Within r2SCAN meta-GGA, rhombohedral LiNCO (space group R$\bar{3}$, no. 148) (remark: without LO-TO splitting) is found to have a highest-frequency Γ mode without LO–TO splitting of 2206 cm^-1.

Within MACE-MPA-0+D3(BJ) (machine-learned potential), cubic ordered Mg$_{0.25}$Cd$_{0.75}$O (space group P$\bar{4}$3m, no. 215) (under uniaxial strain of +1.5% in the [110] direction, other dimensions fixed) (remark: without LO-TO splitting) is found to have a highest-frequency Γ mode without LO–TO splitting of 485 cm^-1.

Within HSE06 hybrid DFT, Na2MgTiSe4 (space group I-4) (at 1 GPa) (remark: without LO-TO splitting) is found to have a highest-frequency Γ mode without LO–TO splitting of 348 cm^-1.

Within PBEsol+D3, MgCaTe2 (space group P4/mmm) (remark: without LO-TO splitting) is found to have a highest-frequency Γ mode without LO–TO splitting of 207 cm^-1.

Within r2SCAN meta-GGA, tetragonal VPd$_2$Cu (space group P4/mmm, no. 123) (remark: without LO-TO splitting) is found to have a highest-frequency Γ mode without LO–TO splitting of 265 cm^-1.

rhombohedral ordered Ba$_{0.5}$Ca$_{0.5}$F (space group R$\bar{3}$m, no. 166) was studied in PET-MAD-S 1.6 (machine-learned potential) (remark: without LO-TO splitting), where its highest-frequency Γ mode without LO–TO splitting equals 307 cm^-1.

tetragonal InGa$_2$P$_3$ (space group I$\bar{4}$m2, no. 119) ((001)-plane biaxial strain: +2.4%) was studied in PET-OMat-S (machine-learned potential) (remark: without LO-TO splitting), where its highest-frequency Γ mode without LO–TO splitting equals 333 cm^-1.

Within PET-OMAD-S (machine-learned potential), trigonal Ge$_2$Si$_3$C$_3$ (space group P3m1, no. 156) (shear strain of +1.5% between the [11$\bar{2}$0] and [1$\bar{1}$00] directions) (remark: without LO-TO splitting) is found to have a highest-frequency Γ mode without LO–TO splitting of 795 cm^-1.

Within GGA-PBEsol, rhombohedral CsNa$_2$LaBr$_6$ (space group R3, no. 146) (remark: without LO-TO splitting) is found to have a highest-frequency Γ mode without LO–TO splitting of 176 cm^-1.

cubic K$_3$TaS$_4$ (space group P$\bar{4}$3m, no. 215) was studied in r2SCAN meta-GGA (remark: without LO-TO splitting), where its highest-frequency Γ mode without LO–TO splitting equals 433 cm^-1.

rhombohedral ordered Sn$_{0.4}$Ge$_{0.6}$S$_{0.4}$Se$_{0.6}$ (space group R3m, no. 160) (at a pressure of 0.5 GPa) was studied in PET-OMat-S (machine-learned potential) (remark: without LO-TO splitting), where its highest-frequency Γ mode without LO–TO splitting equals 252 cm^-1.

B20 PtAl (space group P2$_1$3, no. 198) ((111)-plane biaxial strain: +0.8%) was studied in CHGNet 0.3.0 (machine-learned potential) (remark: without LO-TO splitting), where its highest-frequency Γ mode without LO–TO splitting equals 277 cm^-1.

Within HISS+SOC, rhombohedral Y$_2$RuNi$_3$ (space group R$\bar{3}$m, no. 166) (remark: without LO-TO splitting) is found to have a highest-frequency Γ mode without LO–TO splitting of 265 cm^-1.

Within rVV10, ZrHfS3Te (space group P3m1) (-0.5% biaxial strain in the (0001) plane) (remark: without LO-TO splitting) is found to have a highest-frequency Γ mode without LO–TO splitting of 314 cm^-1.

Within GGA-PBEsol, tetragonal ordered Ta$_{0.5}$Nb$_{0.5}$Co$_3$Al$_2$ (space group I4/mmm, no. 139) ((001)-plane biaxial strain: -0.75%) (remark: without LO-TO splitting) is found to have a highest-frequency Γ mode without LO–TO splitting of 414 cm^-1.

Within r2SCAN meta-GGA, monoclinic ordered GaP$_{0.5}$Sb$_{0.5}$ (space group Cm, no. 8) (remark: without LO-TO splitting) is found to have a highest-frequency Γ mode without LO–TO splitting of 356 cm^-1.